Computed values

At the r2SCAN+rVV10 level, Cs3LiPa3Se8 (space group R-3m) shows a net spin moment of 0.20 μB per atom. According to r2SCAN+U, Rb₂U₃TaO₁₂ (space group C2/m, No. 12) has a net spin moment of 0.00 μB per atom. At the r2SCAN level, SrRh₂Cu₃ (space group Cmcm, No. 63) shows a net spin moment of 0.00 μB per atom. At the r2SCAN level, Mn5Co6Sb (space group Immm) shows a net spin moment of 1.83 μB per atom. According to r2SCAN+U+rVV10, Na2CuHgCl6 (space group P1) has a net spin moment of 0.00 μB per atom. At the r2SCAN level, K₃U₂HfS₆ (space group C2/m, No. 12) shows a net spin moment of 0.00 μB per atom. According to r2SCAN+rVV10, Am(SO₄)₂·4H₂O (space group Fddd, No. 70) has a net spin moment of 0.22 μB per atom. According to r2SCAN+U, Sr₂VMoO₆ (space group Cmme, No. 67) has a net spin moment of 0.00 μB per atom. According to r2SCAN, Ni₂Rh₅Pt (space group I4/mmm, No. 139) has a net spin moment of 0.63 μB per atom. According to r2SCAN+U, K₂BiCu₃F₁₂ (space group C2/m, No. 12) has a net spin moment of 0.00 μB per atom. According to r2SCAN, Ti6TaSn3 (space group P21/m) has a net spin moment of 0.06 μB per atom. According to r2SCAN, Li₃USn₂S₆ (space group C2/m, No. 12) has a net spin moment of 0.00 μB per atom. According to r2SCAN, Sc4Mg3 (space group I4/mmm) has a net spin moment of 0.00 μB per atom. According to r2SCAN+U, K2NaPuCl6 (space group P21/c) has a net spin moment of 0.50 μB per atom. At the r2SCAN level, Ni₅Pt₆ (space group P2/m, No. 10) shows a net spin moment of 0.63 μB per atom. At the r2SCAN level, MnAuZn₂ (space group I4/mmm, No. 139) shows a net spin moment of 1.01 μB per atom.